Calculated properties

compound & case & method & nearest-neighbor distance from adsorbate Ir to surface Ir [Å] & nearest surface Ir distance from adsorbate C [Å] & d_max(Ir-C) within the adsorbate [Å] & d_max(C-C) within the adsorbate [Å] \\
\hline
Ir(CH2CHCHCH2)Cp adsorbed on Ir(211) precovered with 7.7 NH per nm² & 1.82 nm² cell & rev-vdW-DF2 & 2.67 & 2.13 & 2.32 & 1.48 \\